DFT results

Task: estimate the HSE result for tetragonal InSnP (space group I4mm).
Answer: density of states within about 0.2 eV of the Fermi level 0.369 states/eV per atom and mean Fermi velocity 11.44 10⁵ m/s

Q: What does PBEsol+SOC give for tetragonal PrRhNiSnSb (space group P4/nmm)?
A: The density of states within about 0.2 eV of the Fermi level is 2.161 states/eV per atom, the largest spin moment on one atom is 1.933 μB and the largest orbital moment on one atom, in size is 1.808 μB.

Q: What does GGA-PBEsol give for NbCu2 (space group Immm)?
A: The density of states within about 0.2 eV of the Fermi level is 0.500 states/eV per atom and the mean Fermi velocity is 4.004 10⁵ m/s.

Task: estimate the vdW-DF2 result for tetragonal Nb$_{3}$Au$_{2}$ (space group I4/mmm).
Answer: density of states within about 0.2 eV of the Fermi level 0.712 states/eV per atom

Task: estimate the r²SCAN-L result for trigonal Zr$_{3}$S$_{4}$SeTe (space group P3m1).
Answer: density of states within about 0.2 eV of the Fermi level 0.212 states/eV per atom

Task: estimate the rVV10 result for rhombohedral Al$_{5}$NAs$_{2}$Sb$_{2}$ (space group R3m).
Answer: density of states within about 0.2 eV of the Fermi level 0.115 states/eV per atom

Task: estimate the LAK result for tetragonal LaPt$_{2}$Zn$_{2}$ (space group I4/mmm).
Answer: density of states within about 0.2 eV of the Fermi level 0.417 states/eV per atom

Q: What does r²SCAN+SOC give for hexagonal Pd$_{2}$BiTe (space group P$\bar{6}$m2) (+2.4% uniaxial strain along [1-100])?
A: The density of states within about 0.2 eV of the Fermi level is 0.529 states/eV per atom and the mean Fermi velocity is 5.355 10⁵ m/s.

Q: What does HSE give for B11 TiCu (+2.25% shear strain between [110] and [001])?
A: The density of states within about 0.2 eV of the Fermi level is 0.432 states/eV per atom, the mean Fermi velocity is 4.692 10⁵ m/s, the energy relative to the unstrained cell is 2.024 meV/atom and the shear stress is 1.855 GPa.

Q: What does GFN1-xTB (tight binding) give for rhombohedral GeSi$_{7}$C$_{2}$ (space group R3m) (-1.5% biaxial strain in the (11-20) plane, other dimensions held)?
A: The density of states within about 0.2 eV of the Fermi level is 0.076 states/eV per atom.

Task: estimate the HSE result for La2NiAlO6 (space group R-3).
Answer: density of states within about 0.2 eV of the Fermi level 0.210 states/eV per atom, spin polarisation near the Fermi level 100 % and largest spin moment on one atom 1.200 μB

Q: What does r²SCAN+SOC give for hexagonal YZr$_{8}$ (space group P6/mmm) (on the lattice of ScZr8)?
A: The density of states within about 0.2 eV of the Fermi level is 0.628 states/eV per atom.

Task: estimate the DFT-LDA result for trigonal Ti$_{2}$SnS$_{3}$Se$_{3}$ (space group P3m1) (-0.5% uniaxial strain along [1-100]).
Answer: density of states within about 0.2 eV of the Fermi level 0.191 states/eV per atom

Q: What does r²SCAN give for orthorhombic tungsten tetraboride (space group Immm) (+2.25% shear strain between [100] and [010])?
A: The density of states within about 0.2 eV of the Fermi level is 0.078 states/eV per atom, the energy relative to the unstrained cell is 4.209 meV/atom and the shear stress is 7.018 GPa.

Q: What does PBEsol+SOC give for hexagonal Zr$_{2}$FeN (space group P6$_{3}$/mmc)?
A: The density of states within about 0.2 eV of the Fermi level is 0.474 states/eV per atom, the largest spin moment on one atom is 1.189 μB and the largest orbital moment on one atom, in size is 0.022 μB.

Q: What does AM05 give for cubic TiPdNi$_{4}$ (space group F$\bar{4}$3m)?
A: The density of states within about 0.2 eV of the Fermi level is 1.068 states/eV per atom.